First-principles data

## monoclinic HfO2 in P21/c, vanadium (V, which isn't a vacancy) on Hf's site, charge +2, spin 1/2, about C1 symmetry, nucleus: Hf with 7 O at 2.01 to 2.29 Å, 2.14 Å from the atom with the most spin
HSE06 results
remark: hardly checked against measurements for such a metal; a lower, rearranged state exists; the isotropic part lacks core polarization
isotropic component of the ¹⁷⁷Hf hyperfine tensor: -18.2 MHz
¹⁷⁷Hf dipolar HFC A_dip (A∥ = A_iso + 2A_dip): -0.73 MHz